Calculated properties

1. B2 VRu (Pm-3m), Ag substituting for V, 1 in 16: PET-OMat-S (machine-learned potential) energy of substitution 0.84 eV